First-principles data

DFT-LDA predicts that Pt<sub>2</sub>SnGeSe<sub>2</sub> in P2<sub>1</sub> (remark: doubtful: it includes the strain energy of another functional's geometry) has an energy of mixing from PtSnSe and PtGeSe in the Pca21 structure of 19.67 meV/atom.